When an O atom (neighbours Ga at 1.80 Å (which has 4 O), Zn at 1.95 Å (4 O), In at 2.08 Å (3 O); 1.72 Å from the defect) at an O vacancy (charge 0; the missing O was bonded to 3 In and 1 Ga; nearest metals In at 2.2 Å, Ga at 2.2 Å, In at 2.4 Å, In at 2.8 Å and In at 3.0 Å) in low-density a-InGaZnO4 (ρ = 5.53 g/cm³) is calculated with LAK ΔSCF on r²SCAN geometries (remark: not checked against measurements; a learned potential made the glass), the O 1s core-level binding energy shift relative to the O average in the defect-free film is 0.56 eV.